Computed values

DFT (PBEsol) predicts that CsF<sub>6</sub>HgNa(11-20) in P312 (d<sub>slab</sub> = 5.9 Å) has an electron affinity of 7.52 eV.
HSE06 hybrid DFT predicts that the (001) surface of scheelite-type ScVO4 in I41/a (13.2 Å film) has an electron affinity of 4.83 eV.
DFT (PBEsol) predicts that O<sub>6</sub>TiZr<sub>2</sub>(100) in P4<sub>2</sub>/mnm (d<sub>slab</sub> = 4.8 Å) has an electron affinity of 3.92 eV.
HSE06+D3(BJ) predicts that a 2D slab of S<sub>2</sub>Ti in C2/m (layer count 2) (remark: doubtful: this k-mesh is coarse for a metal) has an electron affinity of 5.61 eV.
HSE06 hybrid DFT gives sulfur incorporated on the antimony sublattice in a sheet of OSbSe (site fraction 1/10) (remark: doubtful: the cell isn't fully relaxed) an electron affinity of 4.18 eV.
HSEsol gives a 2D slab of PtSe<sub>6</sub>SnV in Cm (1-layer slab) (remark: doubtful: this k-mesh is coarse for a metal) an electron affinity of 4.92 eV.
r2SCAN+D3(BJ) predicts that a sheet of WSTe in Pmma (1 layer) has an electron affinity of 3.76 eV.
r2SCAN+rVV10 gives Al<sub>2</sub>As<sub>5</sub>BGa<sub>2</sub>(11-20) in R3m (d<sub>slab</sub> = 3.9 Å) an electron affinity of 3.76 eV.